Formula, Symmetry, System, Theory, Remark, Formation energy [eV/atom]
cubic ScCu₄Sn, "F4̄3m, No. 216", -, rMS-RPBEl, doubtful: it includes the strain energy of another functional's geometry, -0.25
tetragonal TiMoCu, "P4/nmm, No. 129", -, r²SCAN, -, -0.17
monoclinic In₄HgSeTeS, "P2/m, No. 10", 1 + 1 superlattice, r²SCAN, -, -0.37
NaScS2, P3m1, -, vdW-DF2, -, -1.97
MgZnSn2Sb4, I-4, 1 + 1 superlattice, GGA-PBEsol, -, -0.05
CsRbAg2Cd2Se4, P-4m2, 2 + 2 superlattice, GGA-PBEsol, -, -0.67
hexagonal SrAuSi, "P6̄m2, No. 187", -, SevenNet-l3i5 (machine-learned potential), -, -0.63
rhombohedral Hf₄Ga₂BC, "R3m, No. 160", 2 + 2 superlattice, r²SCAN, -, -0.64
monoclinic BaNiPdGa, "P2₁/m, No. 11", 2 + 2 superlattice, SevenNet-0 (machine-learned potential), -, -0.50
RbZnAs, P63/mmc, -, r²SCAN, -, -0.58
cubic Cu₃In, "Pm3̄m, No. 221", -, MACE-MPA-0 (machine-learned potential), -, 0.02
tetragonal AgPN₂, "I4̄2d, No. 122", -, RPA@r2SCAN, -, -0.05